DFT results

According to DFT-r2SCAN, Al<sub>3</sub>ZnCa<sub>3</sub> (C2/m) (remark: metallic, and in good metals electrons carry most of the heat) has a Pugh's ratio B/G of 1.66, a longitudinal speed of sound of 5.61 km s⁻¹, a shear wave velocity of 3.24 km s⁻¹, an average sound velocity of 3.59 km s⁻¹, a θ<sub>Debye</sub> of 364 K and a κ<sub>min</sub> of 0.78 W m⁻¹ K⁻¹.

According to DFT-r2SCAN, CaSc2In9 (P4/mmm) (remark: metallic, and in good metals electrons carry most of the heat) has a Pugh's ratio B/G of 2.19, a longitudinal speed of sound of 3.59 km s⁻¹, a shear wave velocity of 1.91 km s⁻¹, an average sound velocity of 2.14 km s⁻¹, a θ<sub>Debye</sub> of 222 K and a κ<sub>min</sub> of 0.50 W m⁻¹ K⁻¹.

According to DFT-r2SCAN, Sc5Ge2Sb2 (Cmce) (remark: metallic, and in good metals electrons carry most of the heat) has a Pugh's ratio B/G of 1.70, a longitudinal speed of sound of 5.17 km s⁻¹, a shear wave velocity of 2.97 km s⁻¹, an average sound velocity of 3.30 km s⁻¹, a θ<sub>Debye</sub> of 351 K and a κ<sub>min</sub> of 0.79 W m⁻¹ K⁻¹.

According to r2SCAN+rVV10, WNbSeS<sub>3</sub> (Pm) (remark: metallic, and in good metals electrons carry most of the heat) has a Pugh's ratio B/G of 1.54, a longitudinal speed of sound of 3.98 km s⁻¹, a shear wave velocity of 2.34 km s⁻¹, an average sound velocity of 2.60 km s⁻¹, a θ<sub>Debye</sub> of 288 K and a κ<sub>min</sub> of 0.67 W m⁻¹ K⁻¹.

According to DFT-r2SCAN, Sn2Ta2O7 (Fd-3m) has a Pugh's ratio B/G of 1.80, a longitudinal speed of sound of 6.06 km s⁻¹, a shear wave velocity of 3.43 km s⁻¹, an average sound velocity of 3.81 km s⁻¹, a θ<sub>Debye</sub> of 475 K and a κ<sub>min</sub> of 1.3 W m⁻¹ K⁻¹.

According to r2SCAN+rVV10, ScYSr<sub>2</sub>Se<sub>4</sub> (P2/m) (remark: metallic, and in good metals electrons carry most of the heat) has a Pugh's ratio B/G of 1.58, a longitudinal speed of sound of 4.86 km s⁻¹, a shear wave velocity of 2.85 km s⁻¹, an average sound velocity of 3.15 km s⁻¹, a θ<sub>Debye</sub> of 319 K and a κ<sub>min</sub> of 0.68 W m⁻¹ K⁻¹.

According to r2SCAN+rVV10, RhLa<sub>3</sub>Te<sub>2</sub> (I4/mmm) (remark: metallic, and in good metals electrons carry most of the heat) has a Pugh's ratio B/G of 2.04, a longitudinal speed of sound of 3.69 km s⁻¹, a shear wave velocity of 2.01 km s⁻¹, an average sound velocity of 2.24 km s⁻¹, a θ<sub>Debye</sub> of 211 K and a κ<sub>min</sub> of 0.43 W m⁻¹ K⁻¹.

At the DFT-r2SCAN level, Zn<sub>6</sub>ZrSc (Amm2) (remark: metallic, and in good metals electrons carry most of the heat) shows a Pugh's ratio B/G of 3.47, a longitudinal speed of sound of 4.50 km s⁻¹, a shear wave velocity of 2.06 km s⁻¹, an average sound velocity of 2.32 km s⁻¹, a θ<sub>Debye</sub> of 274 K and a κ<sub>min</sub> of 0.75 W m⁻¹ K⁻¹.

According to DFT-r2SCAN, SrPdSe<sub>2</sub>O<sub>6</sub> (C2/c) has a Pugh's ratio B/G of 2.67, a longitudinal speed of sound of 3.97 km s⁻¹, a shear wave velocity of 1.98 km s⁻¹, an average sound velocity of 2.22 km s⁻¹, a θ<sub>Debye</sub> of 263 K and a κ<sub>min</sub> of 0.70 W m⁻¹ K⁻¹.

According to DFT-r2SCAN, TiNbPd (P4/nmm) (remark: metallic, and in good metals electrons carry most of the heat) has a Pugh's ratio B/G of 3.45, a longitudinal speed of sound of 5.14 km s⁻¹, a shear wave velocity of 2.35 km s⁻¹, an average sound velocity of 2.65 km s⁻¹, a θ<sub>Debye</sub> of 310 K and a κ<sub>min</sub> of 0.85 W m⁻¹ K⁻¹.

At the r2SCAN+rVV10 level, Ir<sub>4</sub>AgTe<sub>8</sub> (F-43m) (remark: metallic, and in good metals electrons carry most of the heat) shows a Pugh's ratio B/G of 3.99, a longitudinal speed of sound of 2.93 km s⁻¹, a shear wave velocity of 1.27 km s⁻¹, an average sound velocity of 1.43 km s⁻¹, a θ<sub>Debye</sub> of 143 K and a κ<sub>min</sub> of 0.34 W m⁻¹ K⁻¹.

According to DFT-r2SCAN, Ga<sub>3</sub>Zn<sub>2</sub>Mg (Cmmm) (remark: metallic, and in good metals electrons carry most of the heat) has a Pugh's ratio B/G of 3.89, a longitudinal speed of sound of 3.84 km s⁻¹, a shear wave velocity of 1.68 km s⁻¹, an average sound velocity of 1.90 km s⁻¹, a θ<sub>Debye</sub> of 222 K and a κ<sub>min</sub> of 0.62 W m⁻¹ K⁻¹.

At the DFT-r2SCAN level, Ag<sub>3</sub>MgSc<sub>2</sub> (P4/mmm) (remark: metallic, and in good metals electrons carry most of the heat) shows a Pugh's ratio B/G of 2.53, a longitudinal speed of sound of 4.42 km s⁻¹, a shear wave velocity of 2.25 km s⁻¹, an average sound velocity of 2.52 km s⁻¹, a θ<sub>Debye</sub> of 280 K and a κ<sub>min</sub> of 0.69 W m⁻¹ K⁻¹.

At the DFT-r2SCAN level, Ga<sub>3</sub>Co<sub>2</sub>Fe (P4/mmm) (remark: metallic, and in good metals electrons carry most of the heat) shows a Pugh's ratio B/G of 1.92, a longitudinal speed of sound of 5.47 km s⁻¹, a shear wave velocity of 3.03 km s⁻¹, an average sound velocity of 3.38 km s⁻¹, a θ<sub>Debye</sub> of 439 K and a κ<sub>min</sub> of 1.2 W m⁻¹ K⁻¹.

According to DFT-r2SCAN, AlGa<sub>3</sub>Zn (P-1) (remark: metallic, and in good metals electrons carry most of the heat) has a Pugh's ratio B/G of 3.14, a longitudinal speed of sound of 3.98 km s⁻¹, a shear wave velocity of 1.88 km s⁻¹, an average sound velocity of 2.12 km s⁻¹, a θ<sub>Debye</sub> of 244 K and a κ<sub>min</sub> of 0.65 W m⁻¹ K⁻¹.

At the DFT-r2SCAN level, Zn<sub>5</sub>AuAg<sub>2</sub> (I4/mmm) (remark: metallic, and in good metals electrons carry most of the heat) shows a Pugh's ratio B/G of 4.16, a longitudinal speed of sound of 3.82 km s⁻¹, a shear wave velocity of 1.63 km s⁻¹, an average sound velocity of 1.84 km s⁻¹, a θ<sub>Debye</sub> of 222 K and a κ<sub>min</sub> of 0.64 W m⁻¹ K⁻¹.